{"formula": "CH2CHCHCO adsorbed on Al/Ru-terminated RuAl(110)", "xc": "r2SCAN+rVV10//rev-vdW-DF2", "remark": "the same calculation in rev-vdW-DF2 missed its lab check on binding energies; the slab's lower magnetic state isn't used", "G_ads (harmonic), 10 Pa, 200 °C [eV]": -1.73, "G_ads (harmonic), 10 Pa, 300 °C [eV]": -1.42, "G_ads (harmonic), 10 Pa, 400 °C [eV]": -1.11}